DFT results

formula & space group & system & theory & remark & result \\
\hline
orthorhombic calcium metaplumbate (CaPbO3) & #62 & (100) surface plane, 5.9 Å film & hybrid DFT (HSE06) & - & surface energy 0.92 J/m2 \\
Cr2Pt6B & - & slab cut parallel to the (111) plane, about 14 Å thick (on the ordered crystal's own axes) & DFT (PBEsol) & - & work function 5.55 eV \\
tetragonal NiAg2Cu4 & #107 & - & DFT (r2SCAN) & - & volume 12.9 Å³/atom \\
tetragonal Zr3SnO8 & #121 & - & DFT (r2SCAN) & doubtful: the cell and its end members may not have kept one structure & energy of mixing from ZrO2 and SnO2 in the P42/nmc structure -10.97 meV/atom \\